Calculated properties

DFT-PBEsol gives ZnAl₂SiN₄ (I4̄2m) a VRH shear modulus G of 119.9 GPa, a Hill Young's modulus EH of 301.3 GPa, a C11 of 302.8 GPa, a C12 of 153.6 GPa and a C13 of 163.3 GPa.
MACE-MPA-0 (machine-learned potential) predicts that MgGaAlS3Se (Cm) has a VRH shear modulus G of 21.08 GPa, a Hill Young's modulus EH of 53.70 GPa, a maximum zone-centre vibrational frequency of the computational cell of 458.8 cm⁻¹, a ΔE relative to the P1 configuration of 13.80 meV atom⁻¹, a ν_VRH of 0.274 and a longitudinal wave speed cL in a polycrystal of 4.764 km s⁻¹.
PET-OMat-S (machine-learned potential) gives Pb₉SnBi₂ (P4/mmm) a VRH shear modulus G of 7.58 GPa, a Hill Young's modulus EH of 21.43 GPa, a C11 of 50.00 GPa, a C12 of 38.27 GPa, a C13 of 37.01 GPa and a C33 of 49.48 GPa.
SevenNet-0 (machine-learned potential) predicts that Mg₂AgGaSeO₃ (Cm) has a VRH shear modulus G of 20.83 GPa, a Hill Young's modulus EH of 56.94 GPa, a ν_VRH of 0.367, a longitudinal wave speed cL in a polycrystal of 4.580 km s⁻¹, a S-wave velocity of the polycrystalline material of 2.101 km s⁻¹ and a Debye characteristic temperature from elastic data of 282.5 K.
SevenNet-0 (machine-learned potential) predicts that MgGa₂S₄ (magnesium thiogallate) (R3m) has a VRH shear modulus G of 18.28 GPa, a Hill Young's modulus EH of 50.50 GPa, a C11 of 112.8 GPa, a C12 of 61.23 GPa, a C13 of 44.65 GPa and a C33 of 111.8 GPa.
PET-MAD-S 1.6 (machine-learned potential) gives La3Au3Bi2AsH3 (R3) a VRH shear modulus G of 28.57 GPa, a Hill Young's modulus EH of 73.79 GPa, a C11 of 105.7 GPa, a C12 of 38.39 GPa, a C13 of 39.61 GPa and a C33 of 86.58 GPa.
MACE-MPA-0 (machine-learned potential) gives MoIr₃Pt₂ (C2/m) a VRH shear modulus G of 150.9 GPa, a Hill Young's modulus EH of 392.3 GPa, a ν_VRH of 0.299, a longitudinal wave speed cL in a polycrystal of 5.168 km s⁻¹, a S-wave velocity of the polycrystalline material of 2.765 km s⁻¹ and a Debye characteristic temperature from elastic data of 373.7 K.
PET-MAD-S 1.6+D3(BJ) (machine-learned potential) gives Cd2HgZn2Te5 (I-4m2) (on the lattice of Mg2HgZn2Te5) a VRH shear modulus G of 16.57 GPa, a Hill Young's modulus EH of 44.56 GPa, a C11 of 73.93 GPa, a C12 of 26.76 GPa, a C13 of 41.38 GPa and a C33 of 63.08 GPa.
PET-MAD-S 1.6 (machine-learned potential) predicts that Ba₂Pt₂Pd₂P₃ (I4̄m2) has a VRH shear modulus G of 42.58 GPa, a Hill Young's modulus EH of 112.2 GPa, a C11 of 160.2 GPa, a C12 of 71.74 GPa, a C13 of 74.85 GPa and a C33 of 162.4 GPa.
PET-OMat-S (machine-learned potential) predicts that V5MoSi2 (P-4m2) has a VRH shear modulus G of 92.28 GPa, a Hill Young's modulus EH of 237.0 GPa, a C11 of 283.2 GPa, a C12 of 130.9 GPa, a C13 of 126.4 GPa and a C33 of 313.0 GPa.
DFT-r2SCAN gives MgGa2Se2S2 (C2) (on the lattice of MgAl2Se2S2) a VRH shear modulus G of 22.46 GPa, a Hill Young's modulus EH of 57.94 GPa, a ν_VRH of 0.290, a longitudinal wave speed cL in a polycrystal of 4.412 km s⁻¹ and a S-wave velocity of the polycrystalline material of 2.400 km s⁻¹.
PET-OMat-S (machine-learned potential) predicts that HgZn₂Te₃ (Cm) (Cm site ordering) has a VRH shear modulus G of 17.46 GPa, a Hill Young's modulus EH of 45.47 GPa, a maximum zone-centre vibrational frequency of the computational cell of 170.4 cm⁻¹, a ΔE relative to the Cc configuration of 6.782 meV atom⁻¹, a ν_VRH of 0.302 and a longitudinal wave speed cL in a polycrystal of 3.148 km s⁻¹.
PET-OMAD-S (machine-learned potential) predicts that MgHgCdSe3 (P3m1) has a VRH shear modulus G of 13.26 GPa, a Hill Young's modulus EH of 36.45 GPa, a C11 of 68.32 GPa, a C12 of 43.63 GPa, a C13 of 34.84 GPa and a C33 of 73.79 GPa.
DFT-r2SCAN predicts that PbSrPBr (R3m) has a VRH shear modulus G of 14.01 GPa, a Hill Young's modulus EH of 35.20 GPa, a C11 of 61.08 GPa, a C12 of 17.07 GPa and a C13 of 13.57 GPa.
PET-OMAD-S+D3(BJ) (machine-learned potential) gives Li2InGaSe2Te2 (Aem2) a VRH shear modulus G of 11.10 GPa, a Hill Young's modulus EH of 29.69 GPa, a maximum zone-centre vibrational frequency of the computational cell of 402.2 cm⁻¹, a ΔE relative to the C2 configuration of 36.51 meV atom⁻¹, a ν_VRH of 0.338 and a longitudinal wave speed cL in a polycrystal of 3.055 km s⁻¹.
MACE-MPA-0 (machine-learned potential) gives MnFe2PtCo2 (P4mm) a VRH shear modulus G of 70.16 GPa, a Hill Young's modulus EH of 188.0 GPa, a C11 of 260.6 GPa, a C12 of 130.0 GPa, a C13 of 189.9 GPa and a C33 of 233.7 GPa.